{"compound": "ditellurium iodide", "space_group": "P4/nmm", "system": "compare: structure", "method": "PBEsol against the same structure", "PBEsol energy above the lower-energy polymorph reported for this attempt [meV/atom]": 46}